We ran HSE06 with spin–orbit coupling on MgS/Zn0.625Mg0.375S0.0625Se0.6875Te0.25 on GaAs(001) and found that its CBO (Zn0.625Mg0.375S0.0625Se0.6875Te0.25 relative to MgS) is -0.436 eV, its VBO (MgS relative to Zn0.625Mg0.375S0.0625Se0.6875Te0.25) is -1.99 eV, its theoretical bandgap of MgS is 4.53 eV and its theoretical bandgap of Zn0.625Mg0.375S0.0625Se0.6875Te0.25 is 2.11 eV.

When a cubic Fe(110) contact to cubic AlAs(110) is calculated with r2SCAN+rVV10 with HSE06 band edges (remark: this method failed a lab check: a barrier's change between two metals on one substrate), the n-type SBH is 0.690 eV and the p-type SBH is 1.29 eV.

When tetragonal TaO2(100) on rhombohedral InGaZnO4(11-20) is calculated with r2SCAN+rVV10 (remark: this method failed a lab check: work of separation), the work of separation per unit area is 1.31 J m-2.

We ran r2SCAN+rVV10 with HSE06 band edges on Fm-3m K2O(111) on P21 Te2O5(100) and found that its VBO (K2O relative to Te2O5) is 1.03 eV and its CBO (K2O relative to Te2O5) is 0.911 eV.

When a rhombohedral MgTiO3(01-12)/cubic MgAl2O4(111) stack is calculated with r2SCAN+rVV10 with HSE06 band edges, the VBO (MgTiO3 relative to MgAl2O4) is -0.226 eV and the CBO (MgTiO3 relative to MgAl2O4) is -2.23 eV.

We ran r2SCAN+rVV10 with HSE06 band edges on an orthorhombic InGaN2(100) [wurtzite (11-20)]/rhombohedral NaHoS2(10-14) stack (remark: 4f levels left out) and found that its VBO (InGaN2 relative to NaHoS2) is 0.615 eV and its CBO (InGaN2 relative to NaHoS2) is -0.901 eV.

When L12 VRh3(100) on orthorhombic SrV2O6(001) is calculated with r2SCAN+rVV10 (remark: this method failed a lab check: work of separation), the work of separation per unit area is 2.31 J m-2.

We ran r2SCAN+rVV10 with HSE06 band edges on P-3m1 Ta2C(01-11) on C2/c LaNbO4(010) (remark: this method failed a lab check: a barrier's change between two metals on one substrate) and found that its n-type SBH is 0.789 eV and its p-type SBH is 4.47 eV.

When Fm-3m Cu(100) on Ia-3 Y2O3(110) is calculated with r2SCAN+rVV10 (remark: this method failed a lab check: work of separation), the work of separation per unit area is 1.21 J m-2.

When Au(111) on VN(110) (rock salt structure) is calculated with r2SCAN+rVV10, the interface separation energy is 2.12 J m-2, the work of adhesion (capped at twice the metal surface energy) is 2.12 J m-2, the angle of contact is 43.3 degrees and the equilibrium interfacial distance d_0 is 2.26 Å.

When Pm-3m YPt3(111) on P63/mmc Mg(0001) is calculated with r2SCAN+rVV10, the work of separation per unit area is 2.84 J m-2, the shortest nearest-neighbor distance across the interface is 2.54 Å and the V_CPD is 0.479 eV.

We ran r2SCAN+rVV10 on bilayer YTe3 and found that its normal stiffness is 53.3 GPa/nm, its shear stiffness is 14.5 GPa/nm and its interlayer gap d_gap (nucleus to nucleus) is 3.73 Å.

When I-42d AgGaSe2(101) on P63/mmc InGaO3(11-20) is calculated with r2SCAN+rVV10, the work of separation per unit area is 1.03 J m-2, the shortest nearest-neighbor distance across the interface is 1.79 Å and the interface dipole is 1.03 eV.

We ran r2SCAN+rVV10 on the TaS2/ML arsenene junction and found that its unrelaxed work of separation W_sep is 0.281 J m-2, its monolayer–substrate separation is 3.29 Å, its contact work function is 6.11 eV and its vacuum level shift on adding the 2D layer is -0.600 eV.

When bcc Ta(110) on scheelite CaWO4(001), coincidence cell 2 is calculated with r2SCAN+rVV10 (remark: this method failed a lab check: work of separation), the work of separation per unit area is 1.92 J m-2.

When alpha-ThSi2-type lanthanum disilicide is calculated with the RPA on formation and cohesion (on r2SCAN's orbitals), the formation energy from exact exchange plus RPA correlation (EXX+RPA) is -0.61 eV atom⁻¹. In experiments on LaSi2 (I41/amd), the formation enthalpy is -44.4 kcal/mol (298 K).

When the junction between β-Al0.25In0.25Ga1.5O3 and β-Al0.5Ga1.5O3 (substrate: β-In0.25Ga1.75O3(010)) is calculated with a dielectric-dependent hybrid with spin–orbit coupling, the CBO (β-Al0.5Ga1.5O3 relative to β-Al0.25In0.25Ga1.5O3) is 0.418 eV, the theoretical bandgap of β-Al0.25In0.25Ga1.5O3 is 4.90 eV and the theoretical bandgap of β-Al0.5Ga1.5O3 is 5.24 eV.

When R-3m KNdTe2(0001) on R3m InSe(0001) is calculated with r2SCAN+rVV10 with HSE06 band edges (remark: 4f levels left out), the VBO (KNdTe2 relative to InSe) is 1.68 eV and the CBO (KNdTe2 relative to InSe) is 2.15 eV.

When a fcc Au(111) contact to rhombohedral MgCN2(11-20), coincidence cell 2 is calculated with r2SCAN+rVV10 with HSE06 band edges (remark: this method failed a lab check: a barrier's change between two metals on one substrate), the n-type SBH is 3.25 eV and the p-type SBH is 1.78 eV.

When Ama2 Sr2SnS4(010) on Fm-3m PbS(110), fit 2 is calculated with r2SCAN+rVV10, the work of separation per unit area is 0.680 J m-2, the shortest nearest-neighbor distance across the interface is 2.80 Å and the interface dipole is -0.112 eV.

When cubic YMg(110) on pyrochlore Ca2Nb2O7(110) is calculated with r2SCAN+rVV10, the shortest nearest-neighbor distance across the interface is 2.06 Å and the interface dipole is 0.0452 eV.

When a trigonal ZrSe2(0001)/tetragonal SnO2(100) stack is calculated with r2SCAN+rVV10 with HSE06 band edges, the VBO (ZrSe2 relative to SnO2) is 2.86 eV and the CBO (ZrSe2 relative to SnO2) is 0.848 eV.

When Pmn21 Ag3AsS4(010) on R-3m Sb2Te3(0001) is calculated with r2SCAN+rVV10 with HSE06 band edges, the VBO (Ag3AsS4 relative to Sb2Te3) is -1.10 eV and the CBO (Ag3AsS4 relative to Sb2Te3) is 0.275 eV.

When hexagonal Ti(10-10) on orthorhombic Sn2S3(001) is calculated with r2SCAN+rVV10, the shortest nearest-neighbor distance across the interface is 2.34 Å and the interface dipole is -0.598 eV.

We ran HSE06 with spin–orbit coupling on the junction between In0.875Ga0.125As0.625P0.375 and In0.625Al0.375As0.8125P0.1875 (substrate: InP(001)) and found that its CBO (In0.625Al0.375As0.8125P0.1875 relative to In0.875Ga0.125As0.625P0.375) is 0.414 eV, its VBO (In0.875Ga0.125As0.625P0.375 relative to In0.625Al0.375As0.8125P0.1875) is 0.184 eV, its theoretical bandgap of In0.875Ga0.125As0.625P0.375 is 0.729 eV and its theoretical bandgap of In0.625Al0.375As0.8125P0.1875 is 1.33 eV.

We ran r2SCAN on Ba3Ta4O12 in Im-3m and found that its bulk modulus K is 204 GPa.

When a rhombohedral MgAl2Se4(0001)/rhombohedral RbHoS2(0001) stack is calculated with r2SCAN+rVV10 with HSE06 band edges (remark: 4f levels left out), the VBO (MgAl2Se4 relative to RbHoS2) is -1.56 eV and the CBO (MgAl2Se4 relative to RbHoS2) is -2.76 eV.

We ran r2SCAN+rVV10 on bcc Ta(110) on cubic CoSi2(111) and found that its work of separation per unit area is 4.38 J m-2, its shortest nearest-neighbor distance across the interface is 2.44 Å and its V_CPD is -0.246 eV.

We ran r2SCAN+rVV10 with HSE06 band edges on a tetragonal Cu2WS4(001)/tetragonal SrWO4(001) stack and found that its VBO (Cu2WS4 relative to SrWO4) is 1.46 eV and its CBO (Cu2WS4 relative to SrWO4) is -2.19 eV.

When c-BN(110) on hexagonal MoSe2(0001) is calculated with r2SCAN+rVV10, the work of separation per unit area is 0.334 J m-2, the shortest nearest-neighbor distance across the interface is 3.25 Å and the interface dipole is -0.0130 eV.

We ran r2SCAN+rVV10 with HSE06 band edges on a loellingite FeAs2(101)/cubic PbTiO3(100) stack and found that its VBO (FeAs2 relative to PbTiO3) is 1.67 eV and its CBO (FeAs2 relative to PbTiO3) is 0.284 eV.

When a bilayer with PdS2 on top of WTeS is calculated with r2SCAN+rVV10 with HSE06 band edges, the CBO (PdS2 relative to WTeS) is 0.379 eV.